Simulation summary

| Formula | System | Functional | Remark | Result |
|---|---|---|---|---|
| the gas-phase reaction Hf(MeCp)2(CH3)2 + HOSiH2OSiH2OH → Hf(OSiH2OSiH2OH)(MeCp)(CH3)2 + MeCpH | path: direct proton transfer from the second OH; second reactant: a molecular model of a pair of neighbouring silanols; surface modeled: silica; MeCpH: 1-methylcyclopentadiene | transition-state theory with Eckart tunneling on PBE0-D3(BJ)//ωB97X-D3(BJ) | not checked against measurements; part of the path wasn't followed, so the barrier may be higher | log10(k∞/cm³ molecule⁻¹ s⁻¹) at 100 °C -27.7; log10(k∞/cm³ molecule⁻¹ s⁻¹) at 200 °C -25.6; log10(k∞/cm³ molecule⁻¹ s⁻¹) at 300 °C -24.2; log10(k∞/cm³ molecule⁻¹ s⁻¹) at 400 °C -23.1 |
| gas-phase ligand exchange TiCpCl3 + Si2H6 → TiHCpCl2 + SiH3SiH2Cl | - | transition-state theory with Eckart tunneling on PW6B95-D3(BJ)//ωB97X-D3(BJ) | not checked against measurements | log10(k∞/cm³ molecule⁻¹ s⁻¹) at 100 °C -29.7; log10(k∞/cm³ molecule⁻¹ s⁻¹) at 200 °C -26.7; log10(k∞/cm³ molecule⁻¹ s⁻¹) at 300 °C -24.8; log10(k∞/cm³ molecule⁻¹ s⁻¹) at 400 °C -23.4 |
| gas-phase reaction in which CH3CH2I adds oxidatively to the acetylacetonato complex Rh(acac)(CO) to produce Rh(C2H5)(acac)I(CO) | acac: acetylacetonate | transition-state theory with Eckart tunneling on PBE0-D3(BJ)//ωB97X-D3(BJ) | the same calculation in ωB97M-V missed its lab check on rates; overstated, as the saddle lies below the reactants; may be far slower at low pressure; backside and radical paths weren't searched | log10(k∞/cm³ molecule⁻¹ s⁻¹) at 100 °C -10.4; log10(k∞/cm³ molecule⁻¹ s⁻¹) at 200 °C -11.4; log10(k∞/cm³ molecule⁻¹ s⁻¹) at 300 °C -12.1; log10(k∞/cm³ molecule⁻¹ s⁻¹) at 400 °C -12.6 |
| the gas-phase abstraction SnCl4 + CH3 → SnCl3 + CH3Cl | - | transition-state theory with Eckart tunneling on CCSD(T)//ωB97X-D3(BJ) | this method's rates of abstraction were about tenfold off measurements; its basis overbinds saddles with such heavy atoms, so the barrier is probably too low | log10(k∞/cm³ molecule⁻¹ s⁻¹) at 100 °C -20.3; log10(k∞/cm³ molecule⁻¹ s⁻¹) at 200 °C -18.6; log10(k∞/cm³ molecule⁻¹ s⁻¹) at 300 °C -17.5; log10(k∞/cm³ molecule⁻¹ s⁻¹) at 400 °C -16.7 |
| addition channel of the gas-phase WOCl4 + H2O reaction leading to W(OH)2Cl4 | - | transition-state theory with Eckart tunneling on PW6B95-D3(BJ)//ωB97X-D3(BJ) | not checked against measurements; may be far slower at low pressure | log10(k∞/cm³ molecule⁻¹ s⁻¹) at 100 °C -25.2; log10(k∞/cm³ molecule⁻¹ s⁻¹) at 200 °C -22.8; log10(k∞/cm³ molecule⁻¹ s⁻¹) at 300 °C -21.1; log10(k∞/cm³ molecule⁻¹ s⁻¹) at 400 °C -19.9 |
| gas-phase conversion of SiH4 to SiH3Cl via protonolysis by HCl with release of H2 | - | transition-state theory with Eckart tunneling on PBE0-D3(BJ)//ωB97X-D3(BJ) | the same calculation in ωB97M-V missed its lab check on rates | log10(k∞/cm³ molecule⁻¹ s⁻¹) at 100 °C -31.5; log10(k∞/cm³ molecule⁻¹ s⁻¹) at 200 °C -27.3; log10(k∞/cm³ molecule⁻¹ s⁻¹) at 300 °C -24.5; log10(k∞/cm³ molecule⁻¹ s⁻¹) at 400 °C -22.6 |
| gas-phase reaction between Si(CH3)4 and OH yielding Si(CH2)(CH3)3 and H2O by abstraction | - | transition-state theory with Eckart tunneling on PW6B95-D3(BJ)//ωB97X-D3(BJ) | - | log10(k∞/cm³ molecule⁻¹ s⁻¹) at 100 °C -10.8; log10(k∞/cm³ molecule⁻¹ s⁻¹) at 200 °C -11.0; log10(k∞/cm³ molecule⁻¹ s⁻¹) at 300 °C -11.1; log10(k∞/cm³ molecule⁻¹ s⁻¹) at 400 °C -11.2 |
| gas-phase protolysis Rh(C2H4)2(acac) + HCOOH → Rh(C2H4)2(HCOO) + Hacac | Hacac: acetylacetone (enol), acac: acetylacetonate | transition-state theory with Eckart tunneling on PW6B95-D3(BJ)//ωB97X-D3(BJ) | the same calculation in ωB97M-V missed its lab check on rates | log10(k∞/cm³ molecule⁻¹ s⁻¹) at 100 °C -14.9; log10(k∞/cm³ molecule⁻¹ s⁻¹) at 200 °C -14.8; log10(k∞/cm³ molecule⁻¹ s⁻¹) at 300 °C -14.7; log10(k∞/cm³ molecule⁻¹ s⁻¹) at 400 °C -14.6 |
| the gas-phase silylation Al(CH3)3 + SiH2Cl2 → Al(SiHCl2)(CH3)2 + CH4 | - | transition-state theory with Eckart tunneling on CCSD(T)//ωB97X-D3(BJ) | not checked against measurements | log10(k∞/cm³ molecule⁻¹ s⁻¹) at 100 °C -32.7; log10(k∞/cm³ molecule⁻¹ s⁻¹) at 200 °C -28.9; log10(k∞/cm³ molecule⁻¹ s⁻¹) at 300 °C -26.3; log10(k∞/cm³ molecule⁻¹ s⁻¹) at 400 °C -24.5 |
| gas-phase conversion of GeH4 to GeH3OCH3 via protonolysis by CH3OH with release of H2 | - | transition-state theory with Eckart tunneling on PW6B95-D3(BJ)//ωB97X-D3(BJ) | the same calculation in ωB97M-V missed its lab check on rates | log10(k∞/cm³ molecule⁻¹ s⁻¹) at 100 °C -36.9; log10(k∞/cm³ molecule⁻¹ s⁻¹) at 200 °C -31.8; log10(k∞/cm³ molecule⁻¹ s⁻¹) at 300 °C -28.4; log10(k∞/cm³ molecule⁻¹ s⁻¹) at 400 °C -26.0 |
| gas-phase abstraction Co(tmeda)Cl2 + H → Co(CH3N(CH3)CH2CHN(CH3)CH3)Cl2 + H2 | tmeda: tetramethylethylenediamine | transition-state theory with Eckart tunneling on PBE0-D3(BJ)//ωB97X-D3(BJ) | not checked against measurements; spin-contaminated; part of the path wasn't followed, so the barrier may be higher | log10(k∞/cm³ molecule⁻¹ s⁻¹) at 100 °C -13.0; log10(k∞/cm³ molecule⁻¹ s⁻¹) at 200 °C -12.6; log10(k∞/cm³ molecule⁻¹ s⁻¹) at 300 °C -12.2; log10(k∞/cm³ molecule⁻¹ s⁻¹) at 400 °C -12.0 |
| gas-phase ligand exchange WH2Cp2 + Al(CH3)3 → WH2(CH3)Cp + Al(CH3)2Cp | - | transition-state theory with Eckart tunneling on PBE0-D3(BJ)//ωB97X-D3(BJ) | not checked against measurements; part of the path wasn't followed, so the barrier may be higher | log10(k∞/cm³ molecule⁻¹ s⁻¹) at 100 °C -38.7; log10(k∞/cm³ molecule⁻¹ s⁻¹) at 200 °C -32.2; log10(k∞/cm³ molecule⁻¹ s⁻¹) at 300 °C -29.1; log10(k∞/cm³ molecule⁻¹ s⁻¹) at 400 °C -27.2 |
| the gas-phase protolysis BBr3 + HCl → BBr2Cl + HBr | - | transition-state theory with Eckart tunneling on CCSD(T)//ωB97X-D3(BJ) | the same calculation in ωB97M-V missed its lab check on rates; its basis overbinds saddles with such heavy atoms, so the barrier is probably too low | log10(k∞/cm³ molecule⁻¹ s⁻¹) at 100 °C -25.6; log10(k∞/cm³ molecule⁻¹ s⁻¹) at 200 °C -22.9; log10(k∞/cm³ molecule⁻¹ s⁻¹) at 300 °C -21.1; log10(k∞/cm³ molecule⁻¹ s⁻¹) at 400 °C -19.8 |
| the gas-phase abstraction MoF6 + H → MoF5 + HF | - | transition-state theory with Eckart tunneling on r2SCAN-D4//ωB97X-D3(BJ) | not checked against measurements | log10(k∞/cm³ molecule⁻¹ s⁻¹) at 100 °C -10.8; log10(k∞/cm³ molecule⁻¹ s⁻¹) at 200 °C -10.5; log10(k∞/cm³ molecule⁻¹ s⁻¹) at 300 °C -10.3; log10(k∞/cm³ molecule⁻¹ s⁻¹) at 400 °C -10.1 |
| gas-phase reaction between SiBr4 and SiH3 yielding SiBr3 and SiH3Br by abstraction | - | transition-state theory with Eckart tunneling on r2SCAN-D4//ωB97X-D3(BJ) | - | log10(k∞/cm³ molecule⁻¹ s⁻¹) at 100 °C -15.1; log10(k∞/cm³ molecule⁻¹ s⁻¹) at 200 °C -14.7; log10(k∞/cm³ molecule⁻¹ s⁻¹) at 300 °C -14.4; log10(k∞/cm³ molecule⁻¹ s⁻¹) at 400 °C -14.1 |
| gas-phase reaction Ru(C6H6) + C6H5OH → RuH(OC6H5)(C6H6) | second reactant: a molecular model of a phenolic hydroxyl; surface modeled: an oxidised carbon mask, or a resist | transition-state theory with Eckart tunneling on PBE0-D3(BJ)//ωB97X-D3(BJ) (ωB97X-V for some structures) | not checked against measurements; another of the model's groups binds in the highest saddle, which may lie too low; needs a change of spin, so may be far slower; overstated, as the saddle lies below the reactants | log10 of the high-pressure-limit rate constant (cm³ molecule⁻¹ s⁻¹) for the singlet pathway at 100 °C -9.6; log10 of the high-pressure-limit rate constant (cm³ molecule⁻¹ s⁻¹) for the singlet pathway at 200 °C -10.3; log10 of the high-pressure-limit rate constant (cm³ molecule⁻¹ s⁻¹) for the singlet pathway at 300 °C -11.2; log10 of the high-pressure-limit rate constant (cm³ molecule⁻¹ s⁻¹) for the singlet pathway at 400 °C -11.8 |